With DFT-r2SCAN, we obtain for K2LiScI2Br4 in I4/m a hole effective mass mh* harmonically averaged over directions of 1.862 mₑ, a maximum phonon frequency at Γ (simulation cell) of 255.4 1/cm and a mixing energy relative to K2LiScBr6 and K2LiScI6 in the I4/m structure of -2.086 meV atom⁻¹.

With DFT-PBEsol, we obtain for Sr2InRh3O8 in R3m an electron band mass of 1.16 mₑ.